| formula | symmetry | case | theory | remark | result |
|---|---|---|---|---|---|
| amorphous Al2O3 with 7.2 F atoms/nm² | - | C atom (bonded to 3 H and N; one of 4 alike) of intact adsorbed SiMe2(NMe2)2, θ = 0.90 nm⁻² | r2SCAN on r2SCAN+rVV10 geometries | one small patch, and a learned potential made the glass; the surface is metastable, as it has a lower form | Q_Bader of C (ground state) 0.28 e; Bader charge of C with the core hole (hole charge included) -0.80 e; adsorbate Bader electron gain in the core-hole state (overstates charge transfer) 0.08; highest minus lowest initial-state C 1s core-level shift (CLS) among like atoms 0.40 eV |
| SiO2(101) (α-cristobalite, 4.9 single silanols/nm²) | - | reaction O-AlMe2* + H2O2 → O-AlMe(OOH)* + CH4 (co-reactant's ligand exchange; following O-H* + AlMe3 → O-AlMe2* + CH4; the grafted Al is bonded to one O and one OH of the surface), 1.63 nm² surface cell | transition-state theory on RPBE//r2SCAN+rVV10 | r2SCAN+rVV10 missed its lab check on barriers | log10(kf/s⁻¹) at 300 °C starting from the adsorbed pre-reaction complex 6.9; log10(kf/s⁻¹) at 400 °C starting from the adsorbed pre-reaction complex 7.7 |
| 4H-silicon carbide | - | (Ga_Si–Ti_Si) defect complex, 4H, charge state 0, S = 1/2, hexagonal and quasi-cubic Si sites, approximately Cs symmetry | DD-PBE0 on HSE06 geometries | probably depends on the cell's size | integrated spin density summed over all C sites 0.93 electrons; integrated spin density summed over all Ga sites 0.03 electrons; integrated spin density summed over all Si sites 0.05 electrons; integrated spin density summed over all Ti sites 0.00 electrons |
| BH3* dissociation to BH2* + H* on N(CH3)2/Mo(321) with 3.6 N(CH3)2 species/nm² | - | 1.11 nm² surface supercell | optB88-vdW//rev-vdW-DF2 | not checked against measurements; the layer rearranges into a higher form than its reference, and a lower one may exist | reaction energy at infinite separation of the adsorbed species -0.56 eV |
| beta-Ga2O3 | C2/m | Cd on Ga's site, on the Ga site with 6 O neighbours at a mean 2.00 Å, net spin 1 μB at charge 0 and 0 μB at charge -1 | HISS | such values missed their lab check | vertical transition energy for radiative electron capture, initial charge state 0 2.61 eV; vertical photoionization energy for electron emission from charge state -1 4.95 eV |
| c-boron nitride | - | Mg_B, charge +1, spin 1, about C3v symmetry, nucleus: B with 4 N at 1.51 to 1.58 Å, 1.51 Å from the atom with the most spin, mean of 3 alike | hybrid DFT (HSE06) | probably depends on the cell's size | e²qQ/h for ¹¹B -0.29 MHz; η_EFG 0.33; integrated spin magnetization in the atom's Voronoi volume -0.005 electrons; s-orbital spin population in the atom's PAW sphere -0.003 electrons; net p-electron spin within the atom's projector augmented-wave sphere -0.006 electrons |
| rutile TiO2 | P42/mnm | Al on Ti's site next to interstitial H, charge -1, spin 1/2, about C1 symmetry, nucleus: Ti with 6 O at 1.97 to 2.04 Å, with the most spin | hybrid DFT (HSE06) | - | integrated spin magnetization in the atom's Voronoi volume 0.723 electrons; s-orbital spin population in the atom's PAW sphere 0.007 electrons; net p-electron spin within the atom's projector augmented-wave sphere 0.006 electrons; Nd↑ − Nd↓ in the atom's PAW sphere 0.702 electrons |
| H2O* + Cl* → HCl* + OH* on Rh(211) predosed to 5.6 Cl per nm² | - | 1.07 nm² surface supercell | harmonic transition-state theory on rev-vdW-DF2 | this method missed its lab check on clean surfaces' barriers | base-10 logarithm of the per-site forward rate constant in s⁻¹ at 200 °C and unit coverages -2.3; base-10 logarithm of the per-site forward rate constant in s⁻¹ at 300 °C and unit coverages 0.3; base-10 logarithm of the per-site forward rate constant in s⁻¹ at 400 °C and unit coverages 2.1; base-10 logarithm of the per-site reverse rate constant in s⁻¹ at 300 °C and unit coverages 8.3 |
| In2O3 in the amorphous state | - | In atom (with a share of the trapped electrons; neighbours O at 2.09, 2.14, 2.21 and 2.22 Å; nearest metal In at 3.16 Å; 4.34 Å from the defect) at interstitial H (charge -1; as a hydroxyl; nearest metals In at 2.5 Å, In at 2.7 Å, In at 2.8 Å, In at 2.9 Å and In at 2.9 Å) | HSE06 ΔSCF on r2SCAN geometries | not checked against measurements; a learned potential made the glass; it may ionize in a larger cell; metals trap two of the electrons, and in HSE06 such forms are almost never as stable as charge +1; includes a lasting rearrangement of the glass; without the cell's charged background, about 0.2 eV higher per unit of positive charge | In 3d binding energy relative to the average for indium in the defect-free film -0.40 eV |
| SiO2 on Si0.75Ge0.25(001) coherently strained to Si | - | Si dangling bond (backed by two Si and one Ge, a centre of the Pb family) with added SH near the interface, distance from interface 1 into the Si0.75Ge0.25: 0.9 Å | DFT (r2SCAN) | one site in one model; the site was built around H, so may be tight; a lower structure may be missing; its depth differs with its charge; not checked against measurements | passivation reaction energy (negative if exothermic) exchanging atoms with orthorhombic S8 and H2 molecules (Fermi level at mid-gap of Si0.75Ge0.25) -1.57 eV; ΔEr of passivation by H2S releasing 1/2 H2 (ΔEr < 0 exothermic), EF = midgap of Si0.75Ge0.25 -1.29 eV |
| amorphous InGaZnO4 | - | one N2 molecule, at one cell's bottleneck, in a ring of 4 In, 2 Zn and 6 O atoms, centred 1.84 Å from the nearest atom of the undisturbed glass, closest contact N to Zn 2.06 Å | rev-vdW-DF2 on r2SCAN+rVV10 geometries | not checked against measurements; a learned potential made the glass; bonds of the glass change; a lower path may be missing | permeation activation energy EP (maximum along the most favorable pathway through the glass, measured from the free gas) 3.98 eV; overall diffusion barrier along the optimal minimum-energy path (MEP) through the glass, referenced to the lowest-energy site 2.69 eV |
| bare Pt(111) surface | - | ordered monolayer of the thiol C10H5F17S (R-SH → RS* + ½ H2, R = 1H,1H,2H,2H-perfluorodecyl), 3 × 10¹⁴ molecules/cm², 1 per cell | rev-vdW-DF2 | this kind of calculation missed its lab check; such tilts were far too large | θ_tilt of the chains (vs surface normal) 47 ° |
| zinc-blende InSb | F-43m | interstitial Ni, in the growth that favours it most, with chemical potentials relative to the elements of -0.32 eV for Ni | r2SCAN+rVV10 with HSE06 band edges | an unsure finite-size correction; a lower state may be missing; the defect may not keep this charge in a larger cell; not checked against measurements | defect formation energy of the +2 charge state for EF at the valence band edge 1.98 eV |
| (Zn + Ta)-doped rutile TiO2 (12-f.u. cell, Ti sites substituted with 2 Zn and 4 Ta) | - | lowest arrangement found, stress-free, space group Cmmm | r2SCAN+rVV10 | not checked against measurements | O contribution to the valence band maximum 0.99; fraction of Ti character at the bottom of the conduction band 0.76; fraction of Ta character at the bottom of the conduction band 0.19; fraction of O character at the bottom of the conduction band 0.05 |
| nitrogen substituting for oxygen together with added hydrogen near the amorphous Al2O3/amorphous InGaZnO4 interface | - | distance from interface 2 into the amorphous InGaZnO4: 6.6 Å | hybrid DFT (HSE06) | one site in one model; includes a wider rearrangement of the stack; an unsure charge correction; the passivant doesn't stay bonded at the defect; its depth differs with its charge; not checked against measurements | dissociation energy for release of a free H atom, EF = E_VBM of a-InGaZnO4 5.33 eV; energy released on binding a free H atom, with the Fermi level at mid-gap of amorphous InGaZnO4 4.02 eV |
| MeOH adsorbed on bare amorphous HfO2 | - | undissociated, 0.84 molecules/nm² | r2SCAN+rVV10 | one small patch, and a learned potential made the glass; at best metastable, as a reacted form is lower in r2SCAN+rVV10 | net Bader charge of the adsorbate 0.04 e; vacuum-level change caused by the adsorbate -0.51 eV |
| clean Si-Co-Si trilayer-terminated CoSi2(111) | - | N atom (bonded to H, N and C) of intact adsorbed benzotriazole, θ = 0.91 nm⁻² | r2SCAN on r2SCAN+rVV10 geometries | - | Q_Bader of N (ground state) -0.86 e; Bader charge of N with the core hole (hole charge included) -0.99 e; adsorbate Bader electron gain in the core-hole state (overstates charge transfer) 0.87 |
| the gas-phase protolysis InCp + CH3OH → In(CH3O) + CpH | - | - | PW6B95-D3(BJ)//ωB97X-D3(BJ) | - | ΔH_rxn at 298 K 77.2 kJ/mol |
| vacuum-separated ZrO2 (001) slab containing 6 cation planes and constructed from the non-centrosymmetric orthorhombic structure (space group Pca2_1) | - | c is the polar axis, positive surface N-doped and negative surface F-doped, each on 1 of its O sites per 27 Å² cell | HSE06 on r2SCAN+rVV10 geometries | not checked against measurements; rough, as the bare film leaves this phase | energy change from the bare film (per pair of charges put on the faces, taking up HF and NH3 and giving off H2O, negative if favorable) 2.483 eV |
| tin | I41/amd, No. 141 | tI4 β-Sn-type structure, tension along [001] under uniaxial stress | DFT (r2SCAN) | past the first instability in r2SCAN | E_strain at tensile strain ε = 5% 12.7 meV/atom; E_strain at tensile strain ε = 7.5% 25.2 meV/atom; E_strain at tensile strain ε = 10% 39.8 meV/atom; E_strain at tensile strain ε = 12.5% 55.6 meV/atom; E_strain at tensile strain ε = 15% 71.8 meV/atom; E_strain at tensile strain ε = 17.5% 87.7 meV/atom |
| β-Si3N4(0001) with 6.0 NH2 and 6.0 NH per nm² | - | band of the scissor of BH2 bonded to B and N (2 modes per cell) at the reacting site after the step N-H* + B2H6 → N-B2H5* + H2, 1.5 nm² cell | r2SCAN+rVV10 | such values missed their lab check in r2SCAN+rVV10; the product may have lower forms | intensity-weighted mean harmonic frequency 1189 cm-1; harmonic frequency ω of the deuterated analog (D for H) 899 cm-1 |
| Al-substituted Si dangling bond back-bonded to two C and one N near the interface between nitrided SiO2 and 4H-SiC(11-20) | - | interface 2, 0.7 Å inside the 4H-SiC | DFT (r2SCAN) | one site in one model; not checked against measurements | passivation reaction energy (negative if exothermic) exchanging atoms with fcc Al and Si (Fermi level at mid-gap of 4H-SiC) -1.10 eV |
| amorphous mixed oxide of indium, gallium and zinc in the atomic proportions 2:3:1 | - | In atom (with a share of the trapped electrons; neighbours O at 2.18, 2.20, 2.28, 2.45 and 2.45 Å; nearest metal Ga at 2.65 Å; 4.14 Å from the defect) at interstitial H (charge -1; as a hydroxyl; nearest metals Ga at 2.4 Å, Zn at 2.6 Å, In at 2.8 Å, Ga at 3.0 Å and Ga at 3.1 Å) | DFT (r2SCAN) | such values missed their lab check, which had only other elements; a learned potential made the glass; metals trap two of the electrons, and in HSE06 such forms are almost never as stable as charge +1; includes a lasting rearrangement of the glass | nuclear quadrupole interaction constant C_Q(¹¹⁵In) -353 MHz; quadrupolar asymmetry 0.39 |
| hafnium silicate | I41/amd, No. 141 | Cu_Hf, charge -1, spin 1, about C2v symmetry, nucleus: Hf with 8 O at 2.12 to 2.29 Å, 3.45 Å from the atom with the most spin, mean of 2 alike | PBEsol on HSE06 geometries | - | integrated spin magnetization in the atom's Voronoi volume 0.001 electrons |
| the reaction TaI2* → TaI* + I* on Al-terminated Al3Ta(110) precovered with 17.2 Al per nm² | - | 1.4 nm² cell | RPBE//rev-vdW-DF2 | the surface itself rearranges; an adsorbed state may be short-lived; the top lies below the separated reactants or products | transition-state energy relative to the adsorbed reactant 0.09 eV |
| cyclo-C(CH2CH3)CH2CH2CHCH_ads at the Ir(100) surface | - | - | r2SCAN+rVV10//rev-vdW-DF2 | the same calculation in rev-vdW-DF2 missed its lab check | formation energy w.r.t. CH4(g) + H2(g) 4.64 eV |
| periodic bulk crystal of YF3 | Pnma | etch reaction YF3(s) + 2 HBr(g) → YFBr2(g) + 2 HF(g) | r2SCAN+rVV10 | - | overall ΔE per removed atom 4.75 eV |
| GaP | F-43m | As on Ga's site at the Ga core of the 90° Shockley partial, Burgers vector 1/6⟨112⟩, line along ⟨110⟩, glide plane (111), core structure: glide set, with the double-period reconstruction, one defect per 15.4 Å of line | DFT (r2SCAN) | this method missed its lab check in Si; includes the potential of a charged line, which depends on the cell | dislocation binding energy for a Fermi level 0.45 eV above the valence band maximum, positive if attractive 2.18 eV; dislocation binding energy for a Fermi level 1.27 eV above the valence band maximum, positive if attractive 1.45 eV |
| Me-amd adsorbed on Ru(10-15) precovered with 23.6 B per nm² | - | 1.69 nm² cell, Me-amd: N,N'-dimethylacetamidinate | optB88-vdW//rev-vdW-DF2 | the same calculation in rev-vdW-DF2 missed its lab check on clean surfaces; the search may have missed a lower arrangement of the layer | formation energy relative to CH4(g), NH3(g) and H2(g) 1.02 eV |
| rutile germanium dioxide | P42/mnm, No. 136 | Ni_Ge, charge -2, spin 1, about D2h symmetry, nucleus: Ge with 6 O at 1.80 to 1.93 Å, 3.43 Å from the atom with the most spin, mean of 4 alike | DD-PBE0 on HSE06 geometries | the isotropic part lacks core polarization | a_iso(⁷³Ge) -1.97 MHz; b(⁷³Ge) (hyperfine tensor with A∥ = a + 2b) -0.11 MHz |
| gaseous SiH2(NMe2)2 | - | name: bis(dimethylamino)silane | binary-encounter-Bethe (BEB) theory on Hartree-Fock orbitals with an ωB97M-V threshold | this method missed its lab check | total electron-impact ionization cross section at the peak 19.1 Å² |
| nitrogen at the [1-10] tilt Σ3 (112) symmetric coincidence-site-lattice grain boundary in BCC Ta | - | area per solute atom of 0.80 nm² | DFT (r2SCAN) | not checked against measurements; the host has moments that may be an artifact | surface segregation energy from an interstitial site in bulk Ta, solute at its most stable site on either fracture surface (negative if bound) -0.32 eV |